Calculations on Ca2 Cl5 Cs3 I2 (I4/mmm) with r2SCAN+rVV10 yield a zz component of the Ca electric-field-gradient tensor in its principal axis system of 0.26 ×10²¹ V/m², an electric field gradient asymmetry η at the calcium nucleus of 0.00, an absolute value of the nuclear quadrupole coupling constant of calcium of 0.257 MHz, a frequency of the uppermost Ca NQR line of 0.055 MHz, a zz component of the I electric-field-gradient tensor in its principal axis system of 7.08 ×10²¹ V/m² and an electric field gradient asymmetry η at the iodine nucleus of 0.00.
With DFT (r2SCAN), we obtain for Ag2 Ca1 F9 Rb3 (P-3m1) a zz component of the Ag electric-field-gradient tensor in its principal axis system of 4.33 ×10²¹ V/m², an electric field gradient asymmetry η at the silver nucleus of 0.03, a zz component of the Ca electric-field-gradient tensor in its principal axis system of 0.68 ×10²¹ V/m², an electric field gradient asymmetry η at the calcium nucleus of 0.64, an absolute value of the nuclear quadrupole coupling constant of calcium of 0.668 MHz and a frequency of the uppermost Ca NQR line of 0.137 MHz.